DFT results

| crystal | symmetry | system | method | average DOS within approximately ±0.4 eV of the Fermi level [states/eV per atom] |
|---|---|---|---|---|
| TiNbGaAl intermetallic | #47 | Ge atom occupying a Ga lattice site, 1 in 8 | HSE06 | 0.410 |